Q: What does r2SCAN give for C11b molybdenum digermanide?
A: The density of states within about 0.2 eV of the Fermi level is 0.157 states/eV per atom and the mean Fermi velocity is 4.215 10⁵ m/s.

Task: estimate the PBEsol result for Fe3Co3Ni2 (space group Immm).
Answer: density of states within about 0.2 eV of the Fermi level 0.643 states/eV per atom, spin polarisation near the Fermi level -50.79 %, shear modulus (Hill average) 77.90 GPa, Young's modulus (Hill average) 209.3 GPa, largest spin moment on one atom 2.749 μB and Poisson's ratio (Hill average) 0.344

Task: estimate the LAK result for CuInSn (space group F-43m) (ε_[100] = +2%, uniaxial).
Answer: density of states within about 0.2 eV of the Fermi level 0.319 states/eV per atom and mean Fermi velocity 11.48 10⁵ m/s

Task: estimate the PBEsol result for La6CoSn2 (space group P-62m) (+0.75% biaxial strain in the (0001) plane).
Answer: density of states within about 0.2 eV of the Fermi level 1.264 states/eV per atom, energy relative to the unstrained cell 0.573 meV/atom and mean in-plane stress, positive in tension 0.392 GPa

Task: estimate the rMS-RPBEl result for SnPbAs2 (space group R3m) (shear strain of +2.4% between the [11-20] and [1-100] directions).
Answer: density of states within about 0.2 eV of the Fermi level 0.456 states/eV per atom and mean Fermi velocity 7.887 10⁵ m/s

Task: estimate the LDA result for Ir8Ni (space group I4/mmm) (ε_[100] = +1.5%, uniaxial).
Answer: density of states within about 0.2 eV of the Fermi level 1.103 states/eV per atom

Task: estimate the HSE06 result for UPO (space group P4/nmm) (remark: doubtful).
Answer: density of states within about 0.2 eV of the Fermi level 0.209 states/eV per atom and spin polarisation near the Fermi level 25.86 %

Task: estimate the optB88-vdW result for ZnFe2Se4 (space group C2/m).
Answer: density of states within about 0.2 eV of the Fermi level 0.502 states/eV per atom, spin polarisation near the Fermi level 11.20 % and largest spin moment on one atom 0.953 μB